First-principles data

- elemental rhodium (Fm-3m), freestanding 0.19 nm (100) film, 1-atom-thick layer: PBEsol on rescaled r²SCAN geometries maximum atomic magnetic moment 1.32 μ_B, net magnetic moment per 1-atom cell (sum of atomic moments) 1.32 μ_B
- alpha-aluminum(III) oxide, point defect H(i), total spin moment of 0 μB in the +1 charge state and 1 μB in the 0 charge state: DD-r²SCAN (remark: one charge is never the lowest (negative U)) E(0/+) - E_VBM 7.11 eV, E_CBM - E(0/+) 3.04 eV
- surface reaction CH3NH_ads → CH2NH_ads + H_ads on single-crystal Mo(111): harmonic transition-state theory on r²SCAN+rVV10//rev-vdW-DF2 (remark: the same calculation in rev-vdW-DF2 missed its lab check on barriers) log₁₀ of the forward rate constant k_f (s⁻¹) at 200 °C 6.5, log₁₀ of the forward rate constant k_f (s⁻¹) at 300 °C 7.5, log₁₀ of the forward rate constant k_f (s⁻¹) at 400 °C 8.3, log₁₀(k_−1/s⁻¹), reverse step, per site with θ = 1 for each reacting adsorbate, T = 300 °C 4.4
- the gas-phase dissociation WOF4(NHMe2)⁻ → WOF3(NHMe2) + F⁻: ωB97M-V//ωB97X-D3(BJ) (remark: not checked against measurements) energy of dissociation at 0 K 3.42 eV
- monoclinic Ga2O3 (β phase, C2/m) with a substitutional Cl density of 9.5×10²⁰/cm³ (1.67% of the O lattice sites), periodic array of neutral dopants, site beside 3 Ga (1 of them tetrahedral), at the undoped r2SCAN lattice, no spin-orbit coupling: HSE06 on r²SCAN geometries (remark: not checked against measurements) number of free electrons per dopant atom 1, calculated forbidden energy gap of the dopant-free host 4.151 eV
- C11b MoSi2 with Cu substituted on Si sites at the (112)[1-10] symmetric tilt grain boundary, one solute per 0.82 nm² of boundary area: r2SCAN (remark: not checked against measurements) Rice-Wang change in work of separation per solute atom, solute at its most stable site on either fracture surface (negative if embrittling) 0.13 eV, work of separation with solute minus that without, per area (solute at the most stable site of either fracture surface) 0.03 J/m^2, segregation energy at the free surface for the solute in its preferred site on either fracture surface, zero at a substitutional site in bulk MoSi2 (negative = segregates) -0.55 eV
- nickel (Fm-3m), FM: RPBE clamped-ion bulk modulus under uniform strain 175 GPa
- freestanding ZrO2 membrane with (110) faces and 6 cation layers, derived from the tetragonal P42/nmc polymorph, indices referred to a 3.6 × 3.6 × 5.2 Å cell, 2 O adsorbed as peroxide per 26 Å² surface cell on each side: one-shot HSE06 on r²SCAN+rVV10 orbitals and geometries (remark: not checked against measurements) E_surf (mean of both faces, relative to the crystal and free O2 at 0 K) 2.00 J/m^2, energy with respect to the bulk monoclinic (P21/c) phase and isolated O2 at 0 K 647.3 meV per cation, total energy of the corresponding bulk phase relative to the bulk m-phase (P21/c) 96.6 meV per cation, oxygen adsorption energy E_ads per adatom in the peroxo configuration, with respect to the clean film and O2 (exothermic if negative) 0.178 eV, ΔIP vs. bare film (bulk VBM reference, mean of both surfaces) 0.34 eV